Computed values

ωB97M-V//ωB97X-D3(BJ) run on the gas-phase dissociation CoOI⁺ (rearranged) → CoI⁺ + O (remark: not checked against measurements; unsure, as CCSD(T) disagrees) finished: energy of dissociation at 0 K = 2.93 eV
detailed balance with unit sticking on rev-vdW-DF2 run on CH2CHCHCH2 adsorbed on Ru(10-15) (remark: this method missed its lab check on binding energies) finished: common logarithm of the desorption rate coefficient k_des in s⁻¹ at 200 °C = -15.5, common logarithm of the desorption rate coefficient k_des in s⁻¹ at 300 °C = -9.7, common logarithm of the desorption rate coefficient k_des in s⁻¹ at 400 °C = -5.7
rev-vdW-DF2 run on clean (001) surface of monoclinic WO3, ordered monolayer of the amine C4H11N (R-NH2 → RNH2*, R = butyl), coverage 3.69 molecules nm⁻², 2 per surface cell (remark: not checked against measurements) finished: monolayer formation energy per molecule from the uncoated substrate and the vapor (negative values favorable) = -1.82 eV, monolayer formation energy per unit area from the uncoated surface and the gas (negative if favourable) = -6.7 eV/nm²
r2SCAN meta-GGA run on InGaZnO4 (R3m) with Sb on 11.1% of the Ga sites (1.4×10²¹ cm⁻³), crystal with Ga and Zn in separate layers, periodic array of neutral dopants, at the undoped r2SCAN lattice, no spin-orbit coupling (remark: not checked against measurements; the conduction band edge is ill-defined) finished: ΔE of the lowest split CBM level (doped minus undoped) = -0.708 eV, unfolded spectral weight of the lowest component of the split conduction band minimum = 69 %, energy shift on doping of the second-lowest component of the split conduction band minimum = 0.961 eV, spectral weight of the second-lowest level of the split conduction band edge = 30 %
PBE0-D3(BJ)//ωB97X-D3(BJ) run on gaseous LuI, name: lutetium monoiodide (remark: not checked against measurements; includes a large, rough spin-orbit shift; more diffuse functions might bind the anion more) finished: EA_ad = 0.56 eV
HSE06//r²SCAN+rVV10 run on chlorine-terminated (100) surface of Si0.5Ge0.5 in the 2×1 reconstruction, each dimer atom singly capped, following adsorption of 6.5 oxygen atoms per square nanometer, in-plane supercell area: 1.23 nm2 (remark: a rebuilt layer, which a real surface needn't reach; one random arrangement of the alloy; r2SCAN+rVV10 missed its lab check on level shifts) finished: vacuum level offset between the modified and unmodified surfaces (modified minus unmodified), referenced to the bulk-like region of the slab = -0.19 eV
r2SCAN meta-GGA run on N at the Ir(111)/TiN(111) coincidence interface with Ti-terminated TiN, preferred site, area per solute 1.02 nm², surface cell ratio 16:13, relative rotation 13.9°, residual TiN strain 0.8% / 0.8% (remark: an idealized interface, with no sites tried inside the TiN) finished: minimum N-Ir distance from the solute = 2.02 Å, minimum N-Ti distance from the solute = 2.14 Å, atoms-in-molecules (AIM) charge of the N solute atom = -1.27 e, site volume of the N solute from Voronoi tessellation = 9.6 Å3
ωB97M-V//ωB97X-D3(BJ) run on gas-phase dissociation AlMe2Et⁺ → AlMeEt + CH3⁺ (remark: not checked against measurements) finished: energy of dissociation at 0 K = 5.02 eV
r²SCAN ΔSCF on HSE06 geometries run on (100)-oriented orthorhombic Hf0.5Zr0.5O2 on amorphous SiO2, Hf atom (bonded to 6 O at 1.93 to 2.31 Å; 2.0 Å from the defect's centre; 1.4 Å into the orthorhombic Hf0.5Zr0.5O2 from the interface) at an O vacancy (charge 0; 1.8 Å into the orthorhombic Hf0.5Zr0.5O2 from the interface) in a stack (remark: atoms' shifts narrowly missed their lab check; one small model of the interface; the alloy is an ordered stand-in; the frozen core made Hf's shifts 21% too large in test molecules) finished: core-level Hf 4f binding-energy shift (relative to the mean line inside the orthorhombic Hf0.5Zr0.5O2 without the defect) = -0.66 eV
transition-state theory with Eckart tunneling on ωB97M-V//ωB97X-D3(BJ) run on gas-phase reaction HCl + SiH(NH2)3 → H2 + SiCl(NH2)3, second reactant: a molecular model of a hydride on nitride; surface modeled: silicon nitride (remark: not checked against measurements) finished: decadic logarithm of the fraction of reactive collisions in the infinite-pressure limit at 100 °C = -17.0, decadic logarithm of the fraction of reactive collisions in the infinite-pressure limit at 200 °C = -14.3, decadic logarithm of the fraction of reactive collisions in the infinite-pressure limit at 300 °C = -12.6, decadic logarithm of the fraction of reactive collisions in the infinite-pressure limit at 400 °C = -11.3
DD-RSH-CAM run on monoclinic As2Se3 (space group P21/c), Mo on As's site, on the 4e site with 3 Se neighbours at a mean 2.43 Å (remark: a lower state may be missing) finished: PL FWHM (300 K, electron capture, initial charge +1) = 0.35 eV
r2SCAN meta-GGA run on bcc Mo(110) / C11b WSi2(110) junction, stacking from bottom to top, 10:4 coincidence cell, strain ≤ 0.7%, close-packed rows rotated by 5° from one crystal to the next (remark: an idealized interface; a lower structure may exist) finished: σ_Bader(Mo, bottom) = 1.8 e/nm², net Bader charge per area of the upper WSi2 = -1.8 e/nm²
r2SCAN meta-GGA run on monoclinic HfO2 (space group P2_1/c), Ag-on-Hf substitution, q = -3 (remark: such values missed their lab check) finished: O 1s EB(defective) − EB(pristine), initial state only, single atom, 3rd highest value of 3 kinds of site at 2.3 Å from the defect centre = -1.20 eV, O 1s BE(defective) − BE(pristine), initial state only, single atom, 2nd highest value of 3 kinds of site at 2.3 Å from the defect centre = -1.12 eV, initial-state O 1s core-level binding-energy shift relative to the perfect crystal (single atom 2.3 Å from the defect center, highest value among 3 inequivalent sites at that distance) = -0.99 eV, initial-state chemical shift of the oxygen 1s binding energy for one atom 2.4 Å from the centre of the defect, referenced to the perfect lattice = -0.93 eV, initial-state O 1s core-level binding-energy shift relative to the perfect crystal (single atom 2.5 Å from the defect center, lower value of the 2 inequivalent sites at that distance) = -1.18 eV, initial-state O 1s core-level binding energy shift relative to the pristine crystal, averaged over 2 atoms at 2.5 Å from the defect center (higher value of 2 inequivalent site types at that distance) = -1.12 eV
HSE06 on r²SCAN geometries run on amorphous multicomponent oxide with In, Ga and Zn cations in a mole ratio of 2:1:1, Ga atom (with a share of the trapped electrons; neighbours O at 1.85, 1.87 and 1.96 Å; nearest metal In at 2.74 Å; 3.33 Å from the defect) at interstitial H (charge -1; as a hydroxyl; nearest metals In at 2.5 Å, In at 2.7 Å, Zn at 2.7 Å, In at 2.8 Å and Ga at 3.0 Å) (remark: such values missed their lab check; a learned potential made the glass; metals trap two of the electrons, and in HSE06 such forms are almost never as stable as charge +1; includes a lasting rearrangement of the glass; the sign means little, as η is near 1) finished: ⁷¹Ga quadrupole coupling C_Q (eQV_zz/h) = -16.1 MHz, asymmetry parameter η of the electric field gradient tensor = 0.97
B2GP-PLYP-D3(BJ)//ωB97X-D3(BJ) run on electron-induced dipolar dissociation of gaseous SiH2Cl2 into H⁻ and SiHCl2⁺ (remark: not checked against measurements) finished: 0 K thermochemical threshold energy = 11.05 eV
transition-state theory on optB88-vdW//r²SCAN+rVV10 (no better than guessing on published processes) run on bare W(110) vs. AlN(0001), surface Al atoms ¾ NH2-capped and ¼ NH3-capped, initial uptake of tetrakis(dimethylamido)hafnium after the inhibitor acetic acid (100 Pa; a full layer wherever it stays), 10 Pa precursor partial pressure (remark: r2SCAN+rVV10 missed its lab check on sticking probabilities; first steps on ideal surfaces, not a film's selectivity; this approach missed its lab check on selectivity; uptake on W(110) is rough) finished: log10(R_W(110)/R_AlN) for uptake at 150 °C = -27.4, log10(R_W(110)/R_AlN) for uptake at 250 °C = -22.6, log10(R_W(110)/R_AlN) for uptake at 350 °C = -19.4